L10 PdZn in P4/mmm, #123 was studied in r2SCAN, where its mean phonon frequency (Pd) equals 132 cm-1 and its mean phonon frequency (Zn) equals 159 cm-1.
Within r²SCAN+U, Zn2Mn3O8 in C2/m (at 600 K) is found to have a cubic forces at classical thermal displacements percent of harmonic of 20, a four phonon percent of heat carrying phonons scattering of 13 and a tunnelling percent of conductivity of 10.